DFT results

Crystal	Space group	Method	Result
Be12Co	I4/mmm	DFT (r2SCAN)	electrons per atom (filled shells, Co 3d) 7.9; band centre from the Fermi level (filled shells, Co 3d) -2.00 eV
Al3Sr3Si2	Cmcm	DFT (r2SCAN)	plasma frequency 2.34 eV; rms Fermi velocity 3.87 ×10⁵ m/s; resistivity times mean free path 40.2 ×10⁻¹⁶ Ω m²; lowest plasma frequency 1.16 eV; highest plasma frequency 3.33 eV; resistivity times mean free path along best axis 21.3 ×10⁻¹⁶ Ω m²